Ag2SnSe3 (Cmc21) (-3% biaxial strain in the (001) plane) was studied in PBE0, where its theoretical lowest direct band-gap energy E<sub>dir</sub> equals 1.295 eV.